Simulation summary

| Formula | Space group | Case | Theory | Volume [Å³/atom] |
|---|---|---|---|---|
| Fe2Co2Al3Si | P4/mmm | P4/mmm order with 8% unlike pairs | PET-OMat-S (machine-learned potential) | 11 |
| LiY2RuO6 | No. 12 | 5 GPa | PET-OMat-S+D3(BJ) (machine-learned potential) | 11 |
| Sr2ScNbO6 | No. 87 | - | HSE06 | 13 |
| ZrTeS4 | P2/m | - | vdW-DF-cx | 23 |
| Ta2GaC MAX phase | P63/mmc | at 8 GPa | PET-OMat-S (machine-learned potential) | 14 |
| NbIrCo | No. 194 | - | HSE12 | 14 |
| BaTa4O6 | No. 123 | - | SevenNet-0 (machine-learned potential) | 13 |
| Ge2ZrSnO6 | No. 6 | - | r²SCAN | 14 |
| ordered YAs0.5Sb0.5 | No. 156 | 6 GPa | PBEsol | 25 |
| ordered Ge0.75Si0.25C | No. 187 | - | r2SCAN+rVV10 | 15 |
| TlMnF3 | Pm-3m | -1% uniaxial strain along [001] | PBEsol | 15 |
| Pt5Pd | No. 123 | - | HSE06 | 15 |